First-principles data

With HSE06 on r2SCAN geometries, we obtain for an O atom (bonded to 1 In, 1 Ga and 1 Zn; 3.07 Å from the defect) at interstitial H (charge +1; as a hydroxyl; nearest metals Zn at 2.5 Å, Zn at 2.6 Å, In at 2.7 Å, Zn at 2.9 Å and Zn at 3.0 Å) in amorphous InGaZnO4 (cooled at 3 K/ps) (remark: such values missed their lab check; a learned potential made the glass) a ¹⁷O quadrupole coupling constant (C_Q) of 5.28 MHz.